{"compound": "a free-standing (101) film of 5 cation layers cut from tetragonal (P42/nmc) HfO2", "system": "indexed on a 3.6 × 3.6 × 5.2 Å cell, with 4 × (O replaced by 2 F) on each face per 45 Å² cell", "method": "r2SCAN+rVV10", "remark": "not checked against measurements; it may have no barrier to the lower form; only metastable", "average surface M–O_4c bond length [Å]": 2.23, "average Bader charge of 4-fold coordinated surface O [e]": -1.31}
{"compound": "hydroxylated α-cristobalite SiO2(101) (single silanols, 4.9 OH/nm²)", "system": "band of the bend of OH bonded to Hf (mixed with the torsion of OH bonded to Si; one mode per cell) at the reacting site after the step Hf-O-H* + AlMe3 → Hf-O-AlMe2* + CH4 (earlier: HfCl4 binds at O-H and loses Cl as HCl, then H2O replaces the grafted group's Cl with OH, releasing HCl (three times)), 1.6 nm² cell", "method": "GGA-PBEsol", "remark": "such values missed their lab check in r2SCAN+rVV10; the product may have lower forms; less sure, as it couples to atoms that were held", "ω_harm [cm⁻¹]": 471}
{"compound": "bare Mo(110)", "system": "band of the symmetric Mo-O stretch of O bonded to three Mo (one mode per cell) at the reacting site after the step OMe* → O* + CH3* (earlier: OMe is adsorbed alone), 1.1 nm² cell", "method": "GGA-PBEsol", "remark": "not checked against measurements; the product may have lower forms", "absolute IR intensity A per cell (E-field perpendicular to the surface) [km/mol]": 4.0}
{"compound": "vapor-phase conversion of ZrCl4 and GeH4 into ZrHCl3 and GeH3Cl by exchange of ligands", "method": "ωB97X-D3(BJ)", "first reactant's reacting Zr–Cl bond length [Å]": 2.31, "first-reactant Mayer bond order for the Zr–Cl bond that undergoes reaction": 1.12, "first reactant's Hirshfeld charge on zirconium [e]": 0.63, "Ge–H interatomic distance for the bond undergoing reaction in the second reactant [Å]": 1.53, "second-reactant Mayer bond order for the Ge–H bond that undergoes reaction": 0.96, "charge on the germanium centre in the second reactant by Hirshfeld partitioning [e]": 0.24}